First-principles data

[PET-OMat-S (machine-learned potential)] Au3GaTe4 (space group I-42m): V/N = 31 Å^3/atom
[PET-OMat-S (machine-learned potential)] MnFeCo₂Si₂ (space group P2₁/c), 2/2 SL: isotropic shear modulus μ (Hill approximation) = 85.25 GPa, E_VRH = 219.1 GPa, Hill-averaged Poisson ratio = 0.285, longitudinal wave speed cL in a polycrystal = 6.451 km s⁻¹, shear sound speed (polycrystalline) = 3.539 km s⁻¹, Debye characteristic temperature from elastic data = 519.2 K
[TM] Fe6RuIr (space group P-3m1), 2 + 2 superlattice: calculated Eg = 0.0 eV
[LDA] U₂AsPS₂ (space group P4/nmm), 2/2 SL (remark: doubtful: it includes the strain energy of another functional's geometry): ΔHf = -1.2 eV/atom
[rMS-RPBEl] Pb₂Mg₂Sn₂Te₃Se₃ (space group Pc), 2/2 SL: hole effective mass mh* harmonically averaged over directions = 0.202 m0
[r²SCAN] MgYCuAs2 (space group P3m1): mass per unit volume = 5.279 g/cm³, mean nearest-neighbor separation = 2.601 angstrom, a-axis lattice constant = 4.154 angstrom, cell length c = 6.874 angstrom, avg. distance from As to its 7 NNs = 2.728 angstrom
[PET-MAD-S 1.6 (machine-learned potential)] LaYOs₄ (space group Pmma), 2/2 SL: V/N = 19 Å^3/atom
[PET-OMat-S (machine-learned potential)] CrFePt₆ (space group Pmma), 2/2 SL: V/N = 15 Å^3/atom
[PBEsol+D3(BJ)] ordered GaTe₀.₅Se₀.₅, two-dimensional (2D) nanosheet (remark: doubtful): electron affinity χ = 3.7 eV
[r²SCAN] V5Cu (space group P4/mmm): a-axis lattice constant = 3.008 angstrom, cell length c = 8.637 angstrom, mass per unit volume = 6.764 g/cm³, mean nearest-neighbor separation = 2.548 angstrom, avg. distance from V to its 14 NNs = 2.737 angstrom
[rMS-RPBEl] HfZrTi₂Ge₂ (space group P4mm), 1/1 SL: electronic density of states near the Fermi level (within about 0.4 eV) = 0.780 states/eV per atom
[r2SCAN+D3(BJ)] IrTeF (space group P3m1): V/N = 19 Å^3/atom